Formula, Space group, Functional, Remark, K_0 [GPa]
In₃GaSbPAs₂, No. 8, SevenNet-l3i5 (machine-learned potential), -, 47
PtCoSi, No. 216, MACE-MPA-0 (machine-learned potential), -, 182
Al₄NPAs₂, No. 38, GGA-PBEsol, -, 88
ZrSSe, Pnma, PET-OMAD-S (machine-learned potential), -, 78
Pb3HgSeTe3, Amm2, GFN1-xTB (tight binding), doubtful: it relaxed to a cell whose proportions differ from the given one's by over 8%, 85
Cd₃HgSSe₃, No. 38, GGA-PBEsol, -, 54
Sc₄GeO₈, No. 12, rigid-ion Morse (force field), -, 133
La3As2Sb, P-3m1, HSE06 hybrid DFT, -, 65
LaYAuPd, No. 216, PET-OMat-S (machine-learned potential), -, 75
ScPdZnSn, No. 216, PET-MAD-S 1.6 (machine-learned potential), -, 90
B2 ZrRu, No. 221, GGA-PBEsol, -, 199
Cd4HgTe5, I-4m2, Stillinger-Weber (force field), -, 43
Nb₂AlSb₃, No. 115, GGA-PBEsol, -, 126
MoAu₈, No. 139, EAM (force field), -, 160
half-Heusler LiMgN, -, PET-OMAD-S (machine-learned potential), -, 103
BaSrPb₄As₄, No. 10, optB88-vdW, -, 29
SrZnC₂N₄, No. 63, SevenNet-0 (machine-learned potential), -, 60
ScCu₄Al, No. 216, WC, -, 142
La₂AsSe, No. 166, GGA-PBEsol, -, 74
TaW₅, No. 65, DFT-LDA, -, 325
MgZrCuAg, F-43m, HSE06 hybrid DFT, -, 98
CsAgTe, P63/mmc, SevenNet-l3i5 (machine-learned potential), -, 19
Li₃NbTe₄, No. 215, GGA-PBEsol, -, 8
Y₂ZnPt₃, No. 166, HSE06 hybrid DFT, -, 145